{"formula": "h-boron nitride", "case": "defect pair of Mg incorporated on the B sublattice and O incorporated on the N sublattice, at the measured lattice, charge +1, spin 1/2, about Cs symmetry, nucleus: B with 3 N at 1.44 to 1.45 Å, 3.76 Å from the atom with the most spin, mean of 2 alike", "xc": "r²SCAN on HSE06 geometries", "¹¹B quadrupolar coupling constant C_Q [MHz]": 3.75, "Voronoi atomic spin population ρ [electrons]": 0.004}